Simulation summary

According to AM05, the (100) surface of MoFePtNi intermetallic (I-4m2) (slab thickness = 7.2 Å) (remark: doubtful: it includes the strain energy of another functional's geometry) has a surface energy σ of 3.0 J/m^2. At the GGA-PBEsol level, the (110) surface of Ba6Mg2In (Fmmm) (11.2 Å film) shows a surface energy σ of 0.5 J/m^2. According to r²SCAN, the (101) surface of LaRu2Sb2 (I4/mmm) (8.2 Å film) has a surface energy σ of 1.3 J/m^2. At the r²SCAN level, the (11-20) surface of ScZrSnC (P63mc) (8.3 Å film) shows a surface energy σ of 1.9 J/m^2. At the HSE level, the (010) surface of MgAg5Ga6 intermetallic (C2/m) (slab thickness = 13.2 Å) (remark: doubtful: it includes the strain energy of another functional's geometry) shows a surface energy σ of 0.7 J/m^2. At the HSE level, the (11-20) surface of BaVF6 (R-3) (7.4 Å film) shows a surface energy σ of 0.1 J/m^2. At the HSE level, the (101) surface of TiBi2 intermetallic (I4/mcm) (slab thickness = 4.5 Å) (remark: doubtful: it includes the strain energy of another functional's geometry) shows a surface energy σ of 0.6 J/m^2. At the r²SCAN level, the (100) surface of Cs2TlVSe4 (I-42m) (4.2 Å film) shows a surface energy σ of 0.2 J/m^2. At the GGA-PBEsol level, the (100) Hg2Cd3SeTe4 surface (Imm2) (slab thickness = 6.8 Å) shows a surface energy σ of 0.3 J/m^2. According to N12, the (010) SbGaS2Te surface (Cc) (slab thickness = 18.6 Å) (remark: doubtful: it includes the strain energy of another functional's geometry) has a surface energy σ of 0.0 J/m^2. At the MACE-MPA-0 (machine-learned potential) level, the (001) surface of vanadium niobium oxide (VNbO4) (P2/c) (slab thickness = 10.0 Å) shows a surface energy σ of 1.0 J/m^2. According to r²SCAN, the (110) surface of MgZrIrIn intermetallic (F-43m) (slab thickness = 6.9 Å) has a surface energy σ of 1.5 J/m^2.